Crystal  System  Theory  z(10.25 fs) − z(0) for TiF [Å]  z(22 fs) − z(0) for TiF [Å]  z(35.47 fs) − z(0) for TiF [Å]  z(51.57 fs) − z(0) for TiF [Å]  z(74.03 fs) − z(0) for TiF [Å]  z(104.9 fs) − z(0) for TiF [Å]
initially bare TiN(100), then modified (added F: 1.4 per nm²)  recoil ejection of TiF from the surface, kick along the outward normal to the group TiF as a whole, which has 5 Ti-N bonds to the surface and whose Ti lies 1.83 Å below the highest atom, 0.71 nm² cell at 0 K, one trajectory after a recoil of 8.762 eV  r²SCAN molecular dynamics  0.51  1.04  1.54  2.01  2.50  3.01